Calculated properties

- orthorhombic Mo3Rh (No. 71): HSE06 calculated band gap Eg 0.00 eV
- hexagonal CaZnGe (No. 194): LDA calculated band gap Eg 0.00 eV
- rhombohedral ScKS2 (No. 166): r2SCAN0 calculated band gap Eg 3.79 eV
- HfSSe (P3m1), +1% biaxial strain in the (0001) plane: r2SCAN+D3(BJ) calculated band gap Eg 0.82 eV
- hexagonal YCuIn (No. 189): LDA calculated band gap Eg 0.00 eV
- rhombohedral ordered Hg0.6Cd0.4Se (No. 160): r2SCANh calculated band gap Eg 0.28 eV
- orthorhombic Mo2WAl9 (No. 69): HSE06 calculated band gap Eg 0.00 eV
- trigonal SrAg2Se2 (No. 164): HSE06 calculated band gap Eg 1.49 eV